{"compound": "BiScO3", "space_group": "P3m1, #156", "method": "B3LYP", "calculated VBM–CBM gap [eV]": 2.70}
{"compound": "Sn2Ge2SeS2Te", "space_group": "P1, #1", "method": "PBEsol", "calculated VBM–CBM gap [eV]": 0.32}
{"compound": "KAuS5", "space_group": "Ibam, #72", "system": "shear strain of +1.2% between the [010] and [001] directions", "method": "HSE06@PBE", "calculated VBM–CBM gap [eV]": 2.59}
{"compound": "InGaO3", "space_group": "Cm, #8", "system": "under uniaxial strain of +1.6% in the [001] direction, other dimensions fixed", "experiment": "unstrained InGaO3 (β-Ga2O3 type, C2/m): band gap = 3.3 eV (approximate)", "method": "HSE06@PBE", "calculated VBM–CBM gap [eV]": 2.61}
{"compound": "ordered InP0.5As0.5", "space_group": "P-4m2, #115", "system": "shear strain of +1.2% between the [110] and [001] directions", "method": "HSE06", "calculated VBM–CBM gap [eV]": 0.92}
{"compound": "GdInO3", "space_group": "C2/m, #12", "system": "fixed GdGaO3 cell", "method": "PBE", "calculated VBM–CBM gap [eV]": 2.75}
{"compound": "NbMoAs4", "space_group": "Cm", "method": "r2SCAN", "calculated VBM–CBM gap [eV]": 0.00}
{"compound": "CaCdCl4", "system": "isolated sheet, uniaxially strained in-plane by +3%, normal to a shortest lattice vector", "method": "HSE06", "calculated VBM–CBM gap [eV]": 5.42}